First-principles data

Q: What does HISS give for a C dangling bond (backed by three Si) near the interface of SiO2 on the polar faces of 4H-SiC (0.8 Å into the 4H-SiC from interface 2, the C face, (000-1), of 4H-SiC against SiO2, total charge 0, reaction: C• + H2 → C-H + H) (remark: one path at one site in one model; the products have a lower arrangement; the same calculation in HSE06 missed its lab check)?
A: The activation energy for the reverse reaction, Ea,r is 0.25 eV and the ΔE = E_final − E_initial is 0.00 eV.

Task: estimate the HISS result for an As dangling bond (backed by one Al, one Ga and one In) near the interface of Al2O3 on As-terminated In0.5Ga0.5As(001) (1.1 Å into the In0.5Ga0.5As from interface 1, the upper As-terminated (001) face of In0.5Ga0.5As against Al2O3, total charge -1, reaction: As-H + H in a bond of the channel → bare As + H2) (remark: one path at one site in one model; the bonds that change differ from those named; the H2 is bound to the site; the end is hardly a minimum; not checked against measurements).
Answer: activation energy for the reverse reaction, Ea,r 0.03 eV and ΔE = E_final − E_initial 1.17 eV

Q: What does HSE06 give for a C dangling bond (backed by three Si) near the interface of Al2O3 on 4H-SiC(0001) (0.9 Å into the 4H-SiC from interface 2, the C face, (000-1), of 4H-SiC against Al2O3, total charge 0, reaction: C• + H2 → C-H + H) (remark: one path at one site in one model; the released atom ends up bonded, not free; the products have a lower arrangement; this method missed its lab check)?
A: The activation energy for the reverse reaction, Ea,r is 0.36 eV and the ΔE = E_final − E_initial is -0.33 eV.

Q: What does HSE06-D3(BJ)//r²SCAN+rVV10 with a ωB97M-V cluster correction give for the etch step (*O)SiF3 + HCOOH(g) → *OH + SiF3(OCHO)(g) (HCOOH breaking the last Si-O back bond; once the site has reacted with 2 HF) on a-SiO₂ (4.1 OH/nm²) (at the Si atom initially coordinated to three F at 1.56, 1.57 and 1.57 Å and one O at 1.60 Å, breaking the 1.60 Å bond, 1.45 nm² supercell) (remark: r2SCAN+rVV10 missed its lab check on barriers; a higher saddle may lie on the way; one patch of a glass that a learned potential made; one site of one small amorphous model; the saddle covers only a later part of the step; the saddle covers only part of the step; the surface is metastable, as it has a lower form)?
A: The energy barrier for the back reaction from the adsorbed product complex is 0.12 eV.

Q: What does r²SCAN+rVV10 give for the reaction PH3(g) → PH2* + H* (dissociative adsorption) at the two atoms of the upper terrace's last dimer (bare Si and bare Si) on clean vicinal Si(001)-2×1 with rebonded SB steps (4.73 nm² supercell) (remark: this method missed its lab check on barriers; a bare dimer is flat rather than buckled in some state; a structure isn't fully relaxed; other bonds change too; the steps were kept buckled, though a level form with spins is lower in some methods)?
A: The backward reaction barrier is 1.81 eV.

Task: estimate the ωB97M-V//r²SCAN+rVV10 result for the etch step *Hf + *OH + HCl(g) + H2O(g) → *Hf-Cl + H2O(g) + H2O(g) (HCl turning OH into H2O, with H2O as the proton's relay) on aminated monoclinic HfO2(001), with 3.8 bridging NH2 and 3.8 bridging OH per nm² (1.06 nm² cell) (remark: not checked against measurements; a barrierless path may exist; other bonds change too; the surface is metastable, as it has a lower form).
Answer: energy barrier of the back reaction from the adsorbed products 1.29 eV and Ea,overall (largest rise from any state to a later one, incl. desorption) 2.74 eV

Task: estimate the HSE06 result for a regular O atom near the interface of amorphous Al2O3 on amorphous InGaZn4O7 (2.1 Å into the amorphous Al2O3 from interface 2, total charge +1, reaction: O-H → H on another O, sought towards the channel's middle) (remark: one path at one site in one model; the products have a lower arrangement; not checked against measurements).
Answer: activation energy for the reverse reaction, Ea,r 0.75 eV and ΔE = E_final − E_initial -0.58 eV

Q: What does rev-vdW-DF2//r²SCAN+rVV10 give for the reaction O-H* + Hf(NMe2)4 → O-Hf(NMe2)3* + HNMe2 (first ligand exchange) on GaN(0001), with OH on three in four of the top Ga atoms and H2O on the rest (1.05 nm² supercell) (remark: r2SCAN+rVV10 missed its lab check on barriers; a barrierless path may exist; a lower path may exist; other bonds change too; the polar slab has an unscreened field)?
A: The reverse barrier height with respect to the products in their adsorbed state is 1.48 eV.

Q: What does r²SCAN+rVV10 give for a Si dangling bond back-bonded to three O atoms near the interface of SiO₂ on Si₀.₇₅Ge₀.₂₅(001) strained to Si (3.6 Å into the amorphous SiO2 from interface 2, total charge 0, reaction: Si-Cl + H2O → Si-OH + HCl) (remark: one path at one site in one model; not checked against measurements)?
A: The activation energy for the reverse reaction, Ea,r is 1.30 eV.

Q: What does r²SCAN+rVV10 give for the reaction O-H* + O-Hf(NMe2)3* → (O)2Hf(NMe2)2* + HNMe2 (later ligand exchange; following O-H* + Hf(NMe2)4 → O-Hf(NMe2)3* + HNMe2; the grafted Hf is bonded to one O and one OH of the surface) on a-InGaZnO₄ with 6.9 OH/nm² (1.16 nm² supercell) (remark: this method missed its lab check on barriers; a lower path may exist; may be largely strain; one patch of a glass that a learned potential made; other bonds change too)?
A: The reverse barrier height with respect to the products in their adsorbed state is 0.81 eV and the Ea,overall incl. desorption (largest energy increase from any state to a later one) is 0.89 eV.

Q: What does rev-vdW-DF2//r²SCAN+rVV10 give for the reaction SiH2Cl* + H* → SiH2* + HCl(g) (elimination from an adsorbed fragment; the group's Cl leaves with the other site's H) at the two atoms of one dimer (Ge-SiH2Cl and Ge-H) on otherwise hydrogen-covered silicon (001)-(2×1) surface (2.36 nm² supercell) (remark: not checked against measurements; a lower path may exist; the path's product lies well above the lowest)?
A: The reverse barrier height with respect to the products in their adsorbed state is 0.25 eV.

Task: estimate the r²SCAN+rVV10 result for an N dangling bond (backed by two Si) near the interface of Si3N4 on the polar faces of Al0.25Ga0.75N (5.5 Å into the amorphous Si3N4 from interface 1, the metal face, (0001), of Al0.25Ga0.75N against Si3N4, total charge 0, reaction: N• + H2 → N-H + H) (remark: one path at one site in one model; the released atom ends up bonded, not free; not checked against measurements).
Answer: activation energy for the reverse reaction, Ea,r 1.08 eV

Task: estimate the rev-vdW-DF2//r²SCAN+rVV10 result for the ligand transfer F* + HBr → Br* + HF, which hands Br to a top Zn atom (originally bonded to 4 F and 1 O) on fluorinated (10-10)-oriented wurtzite ZnO, fluorine areal density 11.9×10¹⁴ cm⁻² (1.34 nm² supercell) (remark: r2SCAN+rVV10 missed its lab check on barriers; a higher saddle may lie on the way; the saddle covers only a later part of the step; the saddle covers only part of the step; the surface is metastable, as it has a lower form).
Answer: energy barrier of the back reaction from the adsorbed products 0.70 eV

Q: What does HSE06 give for an O vacancy near the interface of HfO₂ on SiO₂ on Si(001) (0.7 Å into the amorphous SiO2 from interface 1, the upper (001) face of Si against SiO2, total charge 0, reaction: Si-Si + HF → Si-F + H-Si) (remark: one path at one site in one model; an end point may not be fully relaxed; not checked against measurements)?
A: The activation energy for the reverse reaction, Ea,r is 2.83 eV.

Q: What does HSE06 give for V_O defect in the interface region of GeO₂ on Ge(001) (0.6 Å into the amorphous GeO2 from interface 1, total charge +1, reaction: among the atoms of Ge-H-Ge, a step that breaks Ge-H and forms Ge-Ge and O-H) (remark: one path at one site in one model; a more direct path may be much lower; an end point may not be fully relaxed; may include a change elsewhere in the stack; more than one step, with one saddle converged; the path dips below its end; the products have a lower arrangement; not checked against measurements)?
A: The activation energy for the reverse reaction, Ea,r is 1.10 eV.

Q: What does r2SCAN give for oxygen atom at a regular site near the amorphous HfO₂/amorphous In₂O₃ interface (0.5 Å into the amorphous In2O3 from interface 2, total charge +1, reaction: O-H → H on another O, sought towards the channel's middle) (remark: one path at one site in one model; the products have a lower arrangement; not checked against measurements)?
A: The activation energy for the reverse reaction, Ea,r is 0.13 eV and the ΔE = E_final − E_initial is 0.26 eV.

Q: What does r2SCAN give for a dangling bond on an In atom bonded to two As and one O, close to the interface of In-terminated InAs(001) with Al₂O₃ (0.7 Å into the InAs from interface 2, the lower cation-terminated (001) face of InAs against Al2O3, total charge 0, reaction: In• + H2 → In-H + H) (remark: one path at one site in one model; the released atom ends up bonded, not free; not checked against measurements)?
A: The activation energy for the reverse reaction, Ea,r is 0.09 eV.

Q: What does HSE06 give for a near-interface O vacancy in a-Al₂O₃/β-Ga₂O₃(-201) (1.1 Å into the amorphous Al2O3 from interface 1, total charge +2, reaction: H in the O vacancy + H on a nearby anion → the vacancy + H2) (remark: one path at one site in one model; the products have a lower arrangement; not checked against measurements)?
A: The activation energy for the reverse reaction, Ea,r is 0.26 eV.

Q: What does rev-vdW-DF2//r²SCAN+rVV10 give for the ligand transfer F* + HI → I* + HF, which hands I to a top Ga atom (originally bonded to 3 F and 2 O) on fluorinated (010)-oriented beta-phase Ga₂O₃, fluorine areal density 11.6×10¹⁴ cm⁻² (1.37 nm² supercell) (remark: r2SCAN+rVV10 missed its lab check on barriers; a higher saddle may lie on the way; the saddle covers only a later part of the step; the saddle covers only part of the step; the saddle may be that of another motion; the surface is metastable, as it has a lower form)?
A: The energy barrier of the back reaction from the adsorbed products is 0.50 eV.

Task: estimate the rev-vdW-DF2//r²SCAN+rVV10 result for the etch step (*N)2SiF2 + H2(g) → (*N)SiHF2 + *NH (H2 breaking the Si-N back bond; once the site has reacted with 1 HF; the site also has a dative bond to *NH2) on β-Si₃N₄ (0001) slab with 6.0 surface NH₂ and 6.0 surface NH per square nanometer (1.50 nm² supercell) (remark: r2SCAN+rVV10 missed its lab check on barriers; other bonds change too).
Answer: backward reaction barrier 1.58 eV

Task: estimate the RPBE//r²SCAN+rVV10 result for the reaction O-AlMe2* + O3 → O-AlMe(CH2-OOOH)* (oxidant's insertion; following O-H* + AlMe3 → O-AlMe2* + CH4; the grafted Al is bonded to one O and one OH of the surface) on hydroxylated α-Al₂O₃(0001) with 15.3 bridging OH/nm² (1.37 nm² supercell) (remark: not checked against measurements; a higher saddle may lie on the way; one determinant describes ozone poorly; other bonds change too).
Answer: backward reaction barrier 2.18 eV

Task: estimate the rev-vdW-DF2//r²SCAN+rVV10 result for the ligand transfer O* + SOCl2 → O-SOCl* + Cl*, which hands Cl to a top Cu atom (originally bonded to 1 O) on bare Cu2O(111) (1.24 nm² cell) (remark: not checked against measurements; a higher saddle may lie on the way; a lower path may exist; the path was followed in a higher electronic state; the saddle covers only a later part of the step; the saddle covers only part of the step; the saddle may be that of another motion).
Answer: backward reaction barrier 0.85 eV

Task: estimate the r²SCAN+rVV10 result for the reaction H2(g) + F* → H* + HF(g) (exchange with a surface group; the two bonds swap partners) at a surface Ge atom on F-covered Ge(111) (1.25 nm² cell) (remark: not checked against measurements; a state may be no true minimum).
Answer: reverse barrier height with respect to the products in their adsorbed state 1.71 eV

Task: estimate the rev-vdW-DF2//r²SCAN+rVV10 result for the etch step (*C)2SiF2 + HF(g) + H2O(g) → (*C)SiF3 + *CH + H2O(g) (HF breaking the Si-C back bond, with H2O as the proton's relay; once the site has reacted with 1 HF) on 4H-SiC(0001), with one H on each top Si atom (0.98 nm² cell) (remark: r2SCAN+rVV10 missed its lab check on barriers; on the hexagonally stacked one of this polytype's two terraces; other bonds change too).
Answer: energy barrier for the back reaction from the adsorbed product complex 2.52 eV